Q: What does hybrid DFT (HSE06) give for the N_O-H complex near the amorphous Al₂O₃/bixbyite In₂O₃(001) interface (distance to interface 1: 2.5 Å, bixbyite In₂O₃ side) (remark: one site in one model; a metastable level; the passivant doesn't stay bonded at the defect; includes a wider rearrangement of the stack; an unsure charge correction; its depth differs with its charge; this method missed its lab check)?
A: The ε(+5/+4) above EV of bixbyite In₂O₃ is 2.21 eV.